Calculated properties

Q: What does r²SCAN molecular dynamics give for the recoil ejection of MoF from the surface of initially adsorbate-free Mo(110) slab with F added at an areal density of 3.6 nm⁻² (kick along the outward normal to the group MoF as a whole with ligands that it shared with its neighbours, which has 10 Mo-Mo and 2 F-Mo bonds to the surface and whose Mo lies 1.43 Å below the highest atom, 0.84 nm² cell at 0 K) (remark: this method missed its lab check on differences between elements' cohesive energies; the threshold for a recoil of one of its atoms alone could be quite different)?
A: The threshold recoil energy is 8.86 eV and the ratio of the threshold recoil energy to the frozen-atom removal energy is 1.00.

Q: What does r²SCAN molecular dynamics give for the recoil ejection of Cl from the surface of rearranged form of amorphous Si3N4 with NH2 and NH, then modified (added HCl: 0.9 per nm²) (kick along the outward normal to the Cl atom, which has 1 Cl-Si bond to the surface and lies 0.42 Å below the highest atom, 1.16 nm² cell at 0 K) (remark: not checked against measurements; the fragment may still share charge with the slab where its flight was stopped; a learned potential made the glass)?
A: The threshold recoil energy is 5.87 eV and the ratio of the threshold recoil energy to the frozen-atom removal energy is 1.17.

Q: What does r²SCAN molecular dynamics give for the recoil ejection of ZnBr from the surface of initially bare amorphous InGaZnO4, then modified (O replaced by 2 Br: 0.9 per nm²) (kick along the outward normal to the group ZnBr as a whole with ligands that it shared with its neighbours, which has 2 Zn-O, 1 Zn-Br and 1 Br-Zn bonds to the surface and whose Zn lies 1.53 Å below the highest atom, 1.16 nm² cell at 0 K) (remark: not checked against measurements; a weaker kick sends it skimming sideways, and might free it in the end; a learned potential made the glass; the threshold for a recoil of one of its atoms alone could be quite different)?
A: The threshold recoil energy is 11.9 eV and the ratio of the threshold recoil energy to the frozen-atom removal energy is 1.81.

Q: What does r²SCAN molecular dynamics give for the recoil ejection of HfF from the surface of fluorinated monoclinic HfO2(001), with 7.6 bridging F per nm², then modified (O replaced by 2 F: 0.9 per nm²) (kick along the outward normal to the group HfF as a whole, which has 3 Hf-O and 3 Hf-F bonds to the surface and whose Hf lies 1.70 Å below the highest atom, 1.06 nm² cell at 0 K) (remark: not checked against measurements; may be off, as the trajectory didn't conserve energy well; it passes close to another atom; the threshold for a recoil of one of its atoms alone could be quite different)?
A: The threshold recoil energy (at which the Hf leaves as HfF4) is 15.8 eV.

Q: What does r²SCAN molecular dynamics give for the recoil ejection of H from the surface of GaAs(100)-(2×2), ending in As dimers with one H each (kick along the outward normal to the H atom, which has 1 H-As bond to the surface and is outermost, 1.28 nm² cell at 0 K) (remark: not checked against measurements)?
A: The threshold recoil energy is 3.16 eV and the ratio of the threshold recoil energy to the frozen-atom removal energy is 1.02.